Formula  Case  Method  Remark  Energy of adsorption, negative when adsorption is favorable [eV]
BuOH adsorbed on amorphous SiO2 with 2.1 OSiMe3 and 2.1 OH per nm²  coverage 0.69 per nm², intact  rev-vdW-DF2//r2SCAN+rVV10  not checked against measurements; distant slab atoms move, so it may depend on the cell's size; one small patch, and a learned potential made the glass; the surface is metastable, as it has a lower form  -0.84